DFT results

compound & symmetry & case & functional & isotropic hyperfine parameter A$_{iso}$ of ¹⁴N [MHz] & ¹⁴N dipolar HFCC A$_{dip}$ (A∥ = A$_{iso}$ + 2A_dip) [MHz] & quadrupolar coupling constant C$_{Q}$ for nitrogen-14 [MHz] & Voronoi spin population of the atom [electrons] \\
\hline
wurtzite AlN & #186 & Li replacing Al adjacent to S replacing N, charge 0, spin 1/2, about Cs symmetry, nucleus: N with 3 Al at 1.89 to 1.90 Å and 1 Li at 2.21 Å, with the most spin & DD-PBE0 on HSE06 geometries & 20.9 & 35.1 & 5.38 & 0.740 \\